| Crystal | Space group | Theory | Result |
|---|---|---|---|
| PbHS | P2₁/c | r2SCAN+rVV10 | heat of formation -0.39 eV per atom |
| TiCo₆Sn₆ | P6/mmm | r2SCAN meta-GGA | C11 207 GPa; C12 96.9 GPa; C13 71.0 GPa; C33 289 GPa; C44 66.3 GPa |
| PrNi2B2C | I4/mmm | r2SCAN meta-GGA | interband part of Im ε(ω) at a photon energy of 0.5 eV 12; interband part of Im ε(ω) at a photon energy of 0.75 eV 8.0; interband part of Im ε(ω) at a photon energy of 1 eV 10; interband part of Im ε(ω) at a photon energy of 1.25 eV 12; interband part of Im ε(ω) at a photon energy of 1.5 eV 15; interband part of Im ε(ω) at a photon energy of 2 eV 18 |
| MgZrP₂ | R-3m | r2SCAN meta-GGA | Zr 4d PDOS at E_F (states/eV/Zr atom) 0.23; P 3p PDOS at E_F (states/eV/P atom) 0.16 |
| Ba₂CeFeO₆ | Fm-3m | HSE06 hybrid DFT | computed energy band gap 0.00 eV |
| InPu2Cl6 | P-31m | r2SCAN+U | heat of formation -2.07 eV per atom |
| V2MnGe | Ama2 | r2SCAN meta-GGA | volume scaling exponent of the magnetic moment 3.14; bulk modulus (K) 136 GPa |
| AgAu₂Zn | Immm | r2SCAN meta-GGA | interband part of Im ε(ω) at a photon energy of 0.5 eV 55; interband part of Im ε(ω) at a photon energy of 0.75 eV 37; interband part of Im ε(ω) at a photon energy of 1 eV 25; interband part of Im ε(ω) at a photon energy of 1.25 eV 11; interband part of Im ε(ω) at a photon energy of 1.5 eV 13; interband part of Im ε(ω) at a photon energy of 2 eV 6.5 |
| KLiAl₂Cl₈ | R-3 | r2SCAN+rVV10 | potassium electric field gradient (V_zz) 0.039 ×10²¹ V/m²; K-site field-gradient asymmetry parameter 0.00; magnitude of the K quadrupole coupling constant 0.057 MHz; highest pure quadrupole resonance frequency of potassium 0.029 MHz; lithium electric field gradient (V_zz) -0.01 ×10²¹ V/m²; Li-site field-gradient asymmetry parameter 0.00 |
| InHf2(PO4)3 | R-3c | HSE06 hybrid DFT | computed minimum vertical gap between the valence and conduction bands 5.59 eV; computed fundamental gap including spin–orbit effects 5.56 eV; computed smallest same-k valence-to-conduction gap with SOC 5.56 eV |
| Ca2Ir2ZnAl | Ibam | r2SCAN meta-GGA | minimum Ir–Al interatomic distance 2.47 Å; minimum Ir–Zn interatomic distance 2.57 Å; minimum Ca–Ir interatomic distance 3.04 Å |
| MgV₂O₂F₆ | P1 | r2SCAN+U | bulk modulus K 37 GPa |
| TlMgVCl₆ | C2/c | HSE06 hybrid DFT | maximum absolute site-projected moment within V spheres 1.75 μB |
| SrNi₂Al | P6₃/mmc | r2SCAN meta-GGA | ρλ product along the least favorable axis 48.9 ×10⁻¹⁶ Ω m² |
| NaTiVCl₆ | C2/c | r2SCAN+U | sodium electric field gradient (V_zz) -0.26 ×10²¹ V/m²; Na-site field-gradient asymmetry parameter 0.40; magnitude of the Na quadrupole coupling constant 0.645 MHz; highest pure quadrupole resonance frequency of sodium 0.331 MHz; titanium electric field gradient (V_zz) 8.81 ×10²¹ V/m²; Ti-site field-gradient asymmetry parameter 0.09 |
| CsGaHP₃O₁₀ | Pca2₁ | HSE06 hybrid DFT | computed energy band gap 7.01 eV |
| K₂LiCdCl₅ | Cmc2₁ | r2SCAN+SOC | r2SCAN band gap with spin-orbit coupling 4.35 eV |
| K₂RaCl₄ | Cmcm | r2SCAN+rVV10 | energy above the convex hull 62 meV/atom; cohesive energy E_c 3.77 eV per atom; ρ 3.23 g/cc; formation energy per atom including spin-orbit coupling -2.517 eV per atom |
| ScZr₂Bi | Cmcm | r2SCAN meta-GGA | average net Bader charge per Sc atom 1.39 e; average net Bader charge per Zr atom 0.24 e; average net Bader charge per Bi atom -1.87 e |
| Ni₄Pt₇ | P-1 | r2SCAN meta-GGA | DOS(E_F) (with SOC) 0.91 per eV per atom; cohesive energy including spin-orbit coupling 5.01 eV per atom |
| V₃Rh₅ | Cmmm | r2SCAN meta-GGA | volume 13.5 Å³ per atom |
| Ca₃Au₅ | P-62m | r2SCAN meta-GGA | Ca 3d PDOS at E_F (states/eV/Ca atom) 0.27; Au 5d PDOS at E_F (states/eV/Au atom) 0.043 |
| C₁₆H₁₂Br₂N₄O | Fdd2 | r2SCAN+rVV10 | nitrogen 2p occupation number per atom 3.4; nitrogen 2p band centre (filled states only, valence band top at zero) -3.69 eV; bromine 4p occupation number per atom 5.0; bromine 4p band centre (filled states only, valence band top at zero) -2.16 eV |
| YMg5Cu2 | Immm | r2SCAN meta-GGA | L* 85; colour parameter a* 1; colour coordinate b* 1; CIELAB chroma 1 |
| La2O2(SO4) | I-42m | r2SCAN meta-GGA | effective mass of electrons in the (001) plane 3.0 m_e; electron effective mass along the c axis 3.7 m_e |
| FeN₂F₂ | C2/m | r2SCAN+rVV10 shifted to the HSE06 gap | optical absorption edge at 1 μm⁻¹ (direct transitions only) 4.46 eV; computed onset–gap separation (E_onset − E_gap) 0.22 eV; optical absorption edge at 10 μm⁻¹ (direct transitions only) 7.60 eV; direct-transition absorption coefficient α(589 nm) 0.00 per μm; maximum theoretical PV efficiency for a 0.5-micrometer-thick absorber (direct absorption only) 0.0 % |
| Mg5Au4 | P63/mcm | r2SCAN meta-GGA | minimum Mg–Au interatomic distance 2.68 Å; distance between nearest magnesium atoms 2.85 Å |
| TmAlS₃ | Ama2 | r2SCAN+rVV10 | m_e*[100] 0.27 m_e; electron effective mass along the c axis 1.5 m_e; electron effective mass along b 3.2 m_e |
| Sr₆P₂NCl₃ | C2/m | HSE06 hybrid DFT | computed energy band gap 2.31 eV |
| ReP2H8Br6 | Fm-3m | r2SCAN+rVV10 | bromine 4p occupation number per atom 5.4; bromine 4p band centre (filled states only, valence band top at zero) -2.02 eV |
| RbU(SO4)2 | P63/mmc | r2SCAN+U | μ_U 2.61 μB |
| Tl₂TcI₄Br₂ | C2/m | r2SCAN+rVV10 | volume 34.3 Å³ per atom |